Computed values

Formula, Symmetry, Functional, Energy separation to the next valence band of the same spin [eV]
triclinic AuFe2RbBr8, "P-1, no. 2", r²SCAN+U+rVV10, 0.08
triclinic Ag6CaF12, "P-1, no. 2", r²SCAN, 0.01
trigonal RuLaSbO6, "P312, no. 149", r²SCAN, 0.58
triclinic FeLi4N2, "P-1, no. 2", r²SCAN, 0.01
monoclinic Mn2CaAsO4, "C2, no. 5", r²SCAN+U, 0.13
orthorhombic Zr6BCl14, "Cmce, no. 64", r²SCAN, 0.00
triclinic RuCoCa2O6, "P-1, no. 2", r²SCAN+U, 0.00
triclinic MnRbH2Cl8, "P-1, no. 2", r²SCAN+U+rVV10, 0.06
monoclinic RbCl2F8, "C2/m, no. 12", r²SCAN, 0.13
triclinic ZnCu3F8, "P1, no. 1", r²SCAN, 0.56
Fe3(AsO4)2(O2)4, P-1, r²SCAN+U, 0.05
triclinic Fe2BaTlBr8, "P1, no. 1", r²SCAN+U+rVV10, 0.41
monoclinic AgMoS2O8, "C2/m, no. 12", r²SCAN+U, 0.03
monoclinic FeO3, "C2/m, no. 12", r²SCAN+U+rVV10, 0.04
monoclinic MoS2Cl3, "P2_1/c, no. 14", r²SCAN+U+rVV10, 0.00
monoclinic CrH2Br6, "C2/c, no. 15", r²SCAN+U+rVV10, 0.00